formula & case & theory & remark & log10 θ$_{eq}$ of the intact molecule at 250 °C, neglecting reactions \\
\hline
(101) face of α-cristobalite (SiO$_2$) bearing 4.9 chlorine atoms per square nanometer & Mo(CO)6 adsorbed, A = 1.63 nm², P = 10 Pa & transition-state theory on HSE06-D3(BJ)//r2SCAN+rVV10 & not checked against measurements & -8.6 \\